Calculated properties

Q: What does HISS give for indium-vacancy–hydrogen complex near the interface of an amorphous HfO2 film on amorphous In2O3 (3.0 Å into the a-In2O3 from interface 1) (remark: one site in one model; includes a wider rearrangement of the stack; the same calculation in HSE06 missed its lab check)?
A: The (+4/-1) charge transition level above the a-In2O3 VBM is 1.51 eV and the (-1/-2) charge transition level above the a-In2O3 VBM is 1.62 eV.